An ultrathin sheet of ZrSeTe was studied in GGA-PBE, where its ionisation energy equals 5.83 eV.